First-principles data

## α-Ga2O3 (R-3c) with H on 4.17% of the O sites (2.6×10²¹ cm⁻³), periodic array of neutral dopants, at the undoped r2SCAN lattice, site symmetry 2
r2SCAN meta-GGA results
remark: not checked against measurements
mean NN distance dNN of H: 2.106 Å
length of the shortest bond to hydrogen: 1.803 Å
longest first-neighbour distance around the hydrogen atom: 2.409 Å
magnitude of the H off-centring from the lattice site: 0.28 Å
mean undoped-host bond length at the substitution site: 1.999 Å